compound & system & method & remark & Ge-Br distance at the transition state (a bond that the reaction forms) [Å] & Ge-H distance at the transition state (a bond that the reaction forms) [Å] & bromine–hydrogen separation in the transition state for the bond that breaks [Å] & TS bond distance of the Ge–Ge bond cleaved in the reaction [Å] & lower bound for the imaginary wavenumber at the transition state [cm-1] \\
\hline
(2×1)-reconstructed Ge(100) surface with each dimer atom capped by a single Br & etch step (*Ge)2GeBr2 + HBr(g) → (*Ge)GeBr3 + *GeH (HBr breaking the Ge-Ge back bond; once the site has reacted with 1 HBr), simulation cell of 1.28 nm² & r²SCAN+rVV10 & includes the strain of a crowded layer & 2.62 & 1.92 & 1.57 & 3.20 & 285 \\